First-principles data

α-alumina (R$\bar{3}$c, #167), nickel atom occupying an aluminum lattice site, q = +1
functional: HSE06 hybrid DFT
distance from Ni to O (the 3 nearest O): 1.87 Å
stretching force constant between Ni and O (the 3 nearest O): 8.9 eV/Å²
distance from Ni to O (the 4th to 6th nearest O): 1.88 Å
stretching force constant between Ni and O (the 4th to 6th nearest O): 8.0 eV/Å²